DFT results

PBEsol on r²SCAN+rVV10 geometries predicts that a slab model of the monoclinic HfO2 (-111) surface (P21/c, free-standing, 5 cation layers) (each surface carrying 6 added H2O per 44 Å²) (remark: not checked against measurements; some molecules are loosely bound and turn easily; sensitive to the arrangement of H) has a vacuum-level difference ΔE_vac between the two sides (absolute value) of 0.01 eV.